Simulation summary

According to r²SCAN, Cu4FeSe4 [No. 121] has a heat of formation of -0.27 eV atom⁻¹.